First-principles data

We ran DFT-r2SCAN on Ga₄Cu₃La₂Ge in P-4m2 and found that its 4p-projected electron count per Ge site in the occupied bands is 2.8 and its Ge 4p-band center vs. EF (occupied states) is -3.78 eV.